Computed values

| Compound | Symmetry | Case | Theory | Calculated E_LUMO − E_HOMO [eV] |
|---|---|---|---|---|
| In7P2Sb5 | Cm, no. 8 | Cd substituting for In (Cd_In) (site 4 of 7), on 1 of 21 sublattice sites | vdW-DF2 | 0.000 |